Computed values

According to MACE-MPA-0 (machine-learned potential), a Nb-on-Ta substitution in a sheet of TaWS4 (1 out of 6) has a substitution energy E_sub of -0.01 eV. At the DFT-PBEsol level, a Zn-on-Ag substitution in Na3AgIn2 (Fd-3m, No. 227) (1 out of 4) shows a substitution energy E_sub of 0.23 eV. At the DFT (LDA) level, a Br-on-Se substitution in PdTeSe (P3m1, No. 156) (1 out of 9) (remark: doubtful: it includes the strain energy of another functional's geometry) shows a substitution energy E_sub of -0.16 eV. At the DFT-PBE level, a Lu-on-Ba substitution in CaC2-type barium peroxide (1 out of 8) shows a substitution energy E_sub of -1.04 eV. At the DFT-r2SCAN level, a Ga-on-Si substitution (site 4 of 5) in Co4NiSi10 (C2/m, No. 12) (1 out of 30) shows a substitution energy E_sub of 0.43 eV. At the PET-OMat-S+D3(BJ) (machine-learned potential) level, S substituting for Cl in Cs2AgSbCl6 (I4/mmm) (1 in 18) shows a substitution energy E_sub of 2.00 eV. According to DFT-PBEsol, an In-on-Ge substitution (site 3 of 3) in Ge3Si3N8 (Cc, No. 9) (1 out of 6) (remark: doubtful: it includes the strain energy of another functional's geometry) has a substitution energy E_sub of 2.66 eV. According to PET-OMat-S (machine-learned potential), La substituting for Ba in BaSrTiSnO6 (F-43m) (1 in 4) has a substitution energy E_sub of -1.66 eV. According to DFT-PBEsol, Sn substituting for Ga (next to 4 P) in Ga3P2As (P3m1) (1 in 12) (remark: doubtful) has a substitution energy E_sub of 1.52 eV. At the DFT-r2SCAN level, an Au-on-Pd substitution in ZrTi2PdSi4 (Pm, No. 6) (1 out of 4) (remark: doubtful: it includes the strain energy of another functional's geometry) shows a substitution energy E_sub of 1.43 eV. According to SCAN, a Sn-on-Al substitution (12-fold site) in La3Al11 (C2/m, No. 12) (1 out of 22) (remark: doubtful: it includes the strain energy of another functional's geometry) has a substitution energy E_sub of -0.01 eV. At the PET-OMat-S (machine-learned potential) level, Sb substituting for Si in SrSiO3 (Pm-3m) (1 in 8) shows a substitution energy E_sub of 4.91 eV. At the DFT-PBE level, a Cl-on-Se substitution in a sheet of germanium selenide (in-plane biaxial strain ε = -1%, substitution fraction 1/16) shows a substitution energy E_sub of 0.63 eV. At the DFT-PBEsol level, a Ga-on-Fe substitution in BaFe2Al9 (P6/mmm, No. 191) (1 out of 4) (remark: doubtful: it includes the strain energy of another functional's geometry) shows a substitution energy E_sub of 1.62 eV. According to DFT-r2SCAN, a Ga-on-Al substitution (site 4 of 5) in In3Al5P8 (Cm, No. 8) (1 out of 10) (remark: doubtful: it includes the strain energy of another functional's geometry) has a substitution energy E_sub of 0.49 eV. According to DFT-r2SCAN, an Au-on-Li substitution in LiPd2Sn (Fm-3m, No. 225) (1 out of 8) has a substitution energy E_sub of 1.06 eV. According to DFT-PBEsol, a Cl-on-Se substitution (site 1 of 2) in Mg2SSe (R3m, No. 160) (1 out of 8) (remark: doubtful) has a substitution energy E_sub of 1.14 eV. According to PET-OMAD-S (machine-learned potential), a P-on-Se substitution (next to 3 Nb) in WNbS2Se2 (P3m1, No. 156) (1 out of 8) (remark: doubtful: it includes the strain energy of another functional's geometry) has a substitution energy E_sub of 1.40 eV. At the DFT-PBE level, a Ga-on-Sn substitution in TiSnO4 (I-4m2, No. 119) (1 out of 5) shows a substitution energy E_sub of 1.17 eV. At the SevenNet-0+D3(BJ) (machine-learned potential) level, a Ge-on-P substitution in lithium thiophosphate (Fmm2, No. 42) (-0.75% biaxial strain in the (110) plane (indexed on the ordered cell), 1 in 4) shows a substitution energy E_sub of 0.37 eV. According to DFT-PBEsol, a Ge-on-P substitution (next to 3 Ga and 1 In) in InGa2P2As (P3m1, No. 156) (1 out of 8) (remark: doubtful) has a substitution energy E_sub of 1.19 eV. According to revPBE, a N-on-O substitution (next to 3 In and 1 Zn) in CdZnIn4O8 (I-4m2, No. 119) (1 out of 16) (remark: doubtful: it includes the strain energy of another functional's geometry) has a substitution energy E_sub of 4.49 eV. At the PET-OMat-S (machine-learned potential) level, Si substituting for Al (site 5 of 5) in WMoAl10 (P312) (1 in 30) shows a substitution energy E_sub of 0.22 eV. At the r2SCAN+rVV10 level, a Ge-on-As substitution (site 4 of 5) in Al7P2As5 (R3m, No. 160) (1 out of 15) (remark: doubtful: it includes the strain energy of another functional's geometry) shows a substitution energy E_sub of 2.22 eV. At the PET-OMAD-S+D3(BJ) (machine-learned potential) level, a Se-on-P substitution in zincblende aluminum phosphide (F-43m, No. 216) (1 out of 27) shows a substitution energy E_sub of -0.57 eV. At the DFT-PBE level, a Pb-on-Al substitution in GaAlAs2 (Pmn21, No. 31) (1 out of 8) shows a substitution energy E_sub of 1.90 eV. According to DFT-PBEsol, a N-on-C substitution (site 1 of 2) in Zr5Al2C3 (C2/m, No. 12) (1 out of 9) has a substitution energy E_sub of -2.18 eV. According to DFT-PBEsol, a N-on-O substitution (site 1 of 3) in ScLuAl2O6 (P-3m1, No. 164) (1 out of 18) (remark: doubtful: it includes the strain energy of another functional's geometry) has a substitution energy E_sub of 5.54 eV. At the MACE-MPA-0+D3(BJ) (machine-learned potential) level, Tl substituting for Cs in elpasolite Cs2LiYCl6 (Fm-3m) (1 in 8) shows a substitution energy E_sub of 2.35 eV. At the DFT-PBE level, a Te-on-P substitution in gallium phosphide (1 out of 27) shows a substitution energy E_sub of 1.45 eV. According to MACE-MPA-0 (machine-learned potential), an In-on-Sn substitution in Ag6SnSb (Pmm2, No. 25) (1 out of 4) has a substitution energy E_sub of -0.09 eV. According to PET-MAD-S 1.6 (machine-learned potential), a Cd-on-Li substitution in NaLiAg2Cl4 (Pmm2, No. 25) (1 out of 4) has a substitution energy E_sub of 2.60 eV.